First-principles data

* YLuO3 in R3c, (11-20) surface, 11.4 Å film: r²SCAN surface energy 1.48 J m⁻²
* C2 S1 Sb1 Zr4 in P6̄m2, #187, (112̄0) facet, 8.5 Å film: GGA-PBEsol surface energy 2.15 J m⁻²
* intermetallic Ag₂Zn₂Sn in P4/mbm, #127, (100) facet, 3.9 Å film: GGA-PBEsol surface energy 0.83 J m⁻²
* intermetallic Y₂RhSn in P2₁/m, #11, (100) facet, 17.4 Å film: r²SCAN surface energy 1.09 J m⁻²
* Sc₃Hf₂NbN₆ (scandium hafnium niobium nitride) in C2/m, #12, (010) facet, 14.1 Å film: SevenNet-l3i5 (machine-learned potential) surface energy 2.30 J m⁻²
* Y₂NiF₈ (yttrium nickel fluoride) in C2/m, #12, (110) facet, 11.0 Å film: r²SCAN surface energy 1.13 J m⁻²
* NaYSSe in R3m, (11-20) surface, 6.0 Å film: HSE surface energy 0.89 J m⁻²
* Ga1 In1 S1 Se1 in Pmn2₁, #31, (110) facet, 11.8 Å film: GGA-PBEsol (remark: doubtful: the cells may differ in a second way, such as a distortion that only some of them made, so their differences needn't come from the stated change) surface energy 0.29 J m⁻²
* L12 TiIr₃, (111) facet, 4.4 Å film: r²SCAN surface energy 2.56 J m⁻²
* intermetallic RhCo in I4₁/amd, #141, (110) facet, 10.2 Å film: BLYP (remark: doubtful: it includes the strain energy of another functional's geometry) surface energy 1.76 J m⁻²
* Ba₂Se₃ (barium selenide) in I4₁md, #109, (110) facet, 6.4 Å film: rev-vdW-DF2 (remark: doubtful: it includes the strain energy of another functional's geometry) surface energy 0.56 J m⁻²
* BaZnAlSi₂ (barium zinc aluminum silicide) in I4̄m2, #119, (100) facet, 8.9 Å film: r2SCAN+SOC surface energy 0.69 J m⁻²
* LaUAs₂ (lanthanum uranium arsenide) in P4/mmm, #123, (110) facet, 5.9 Å film: r²SCAN (remark: doubtful: it includes the strain energy of another functional's geometry) surface energy 0.61 J m⁻²
* ZrNbNiP (zirconium niobium nickel phosphide) in P2₁/m, #11, (010) facet, 5.3 Å film: HSE (remark: doubtful: it includes the strain energy of another functional's geometry) surface energy 2.38 J m⁻²
* Ga3 In1 P3 Sb1 in P3m1, #156, (112̄0) facet, 6.0 Å film: r²SCAN surface energy 0.61 J m⁻²
* intermetallic Zr₂TaFe in P4mm, #99, (110) facet, 6.6 Å film: LDA (remark: doubtful: it includes the strain energy of another functional's geometry) surface energy 2.25 J m⁻²